Task: estimate the GGA-PBEsol result for AuIn [C2/m, monoclinic].
Answer: average Au-site bond length (10 nearest neighbors) 3.143 Å